Mg in place of one Co atom 3.0 Å below the Co/Si-terminated CoSi(100) surface by BEEF-vdW on rescaled rev-vdW-DF2 geometries (remark: the same calculation in rev-vdW-DF2 missed its lab check on pure metals) → segregation energy (from the like site 4.3 Å deep, negative if this site is favored) -0.37 eV
diamond cubic Si (space group Fd-3m), interstitial Zn, charge +1, spin 1/2, about Td symmetry, nucleus: Si with 4 Si at 2.35 to 2.36 Å, 4.72 Å from the atom with the most spin, mean of 4 alike by DD-PBE0 on HSE06 geometries (remark: probably depends on the cell's size; the isotropic part lacks core polarization) → isotropic ²⁹Si hyperfine coupling a -15.3 MHz, axial ²⁹Si hyperfine coupling b (A∥ = a + 2b) -0.23 MHz